## Mg3ZnO4 (Pm-3m), -3% biaxial strain in the (001) plane, other dimensions held
PBEsol+D3(BJ) results
average electron effective mass: 0.29 m_0